crystal & system & theory & remark & ¹⁷O quadrupolar coupling constant C_Q [MHz] \\
\hline
amorphous InGaZnO$_{4}$ with a low mass density of 5.53 g cm⁻³ & O atom (bonded to 3 In and 1 Zn; 2.78 Å from the defect) at interstitial H (charge +1; as a hydroxyl; nearest metals In at 2.6 Å, Zn at 2.7 Å, In at 2.8 Å, Ga at 3.0 Å and In at 3.1 Å) & LAK on r2SCAN geometries & such values missed their lab check; a learned potential made the glass & 1.81 \\